cobalt blue (CoAl2O4) / r²SCAN / energy of formation -2.74 eV per atom [experiment: formation enthalpy = -1946.8 kJ/mol (cubic, 298 K)]
1T'-TaTe2 (space group C2/m) / r2SCAN+rVV10 / exfoliation energy 26.6 meV/Å² / exfoliation energy without the dispersion term 8.82 meV/Å²